First-principles data

* NiSi [No. 62], copper atoms randomly occupying nickel lattice sites, 12% of Ni sites, equivalent to 6.2 per 100 total lattice sites, no thermal vibrations, isotropic average: PBEsol + Kubo-Greenwood (remark: the extrapolation to zero broadening is over 20% unsure) ρ_res 8.8 micro-ohm cm, residual resistivity per unit defect concentration 1.4 μΩ cm per % of sites
* Cu [No. 225], zirconium atoms randomly occupying copper lattice sites, 5.8 defects per 100 lattice sites, static lattice, directionally averaged: PBEsol + Kubo-Greenwood ρ_res 67.1 micro-ohm cm, residual resistivity per unit defect concentration 12 μΩ cm per % of sites
* Mo [Im-3m], randomly placed Ar atoms on Mo sites, 6.0 per 100 lattice sites, atoms at rest, averaged over directions: LDA + Kubo-Greenwood on PBEsol geometries ρ_res 47.6 micro-ohm cm, residual resistivity per unit defect concentration 7.9 μΩ cm per % of sites
* Ta [No. 229], zirconium atoms randomly occupying tantalum lattice sites, 3.0 defects per 100 lattice sites, static lattice, directionally averaged: r2SCAN + Kubo-Greenwood on PBEsol geometries (remark: spin-orbit coupling, which is left out, would probably raise it) ρ_res 3.0 micro-ohm cm, residual resistivity per unit defect concentration 1.0 μΩ cm per % of sites
* CuAl2 [No. 140], nickel atoms randomly occupying copper lattice sites, 19% of Cu sites, equivalent to 6.2 per 100 total lattice sites, no thermal vibrations, isotropic average: PBEsol + Kubo-Greenwood (remark: the extrapolation to zero broadening is over 20% unsure; may be somewhat high, as the method gives the perfect crystal a resistivity too) ρ_res 3.8 micro-ohm cm, residual resistivity per unit defect concentration 0.61 μΩ cm per % of sites
* amorphous Ru54Al36N10, melt-quenched, atoms at rest: r2SCAN + Kubo-Greenwood on PBEsol geometries (remark: this method missed its lab check on glasses; a learned potential made the glass) residual dc resistivity 206 micro-ohm cm
* Cu2Al3 [No. 164], chemical (antisite) disorder, long-range order parameter S = 0.00, with 1 fully ordered and 0 fully disordered, static lattice, directionally averaged: LDA + Kubo-Greenwood on PBEsol geometries (remark: not checked against measurements; the lattice partly rebuilt itself on relaxing; a cell changed shape, which a film might not allow; not fully relaxed) ρ_res 50.2 micro-ohm cm
* W [Im-3m], randomly placed Mg atoms on W sites, 3.0 per 100 lattice sites, atoms at rest, averaged over directions: r2SCAN + Kubo-Greenwood on PBEsol geometries (remark: the extrapolation to zero broadening is over 20% unsure; spin-orbit coupling, which is left out, would probably raise it) ρ_res 22.9 micro-ohm cm, residual resistivity per unit defect concentration 7.6 μΩ cm per % of sites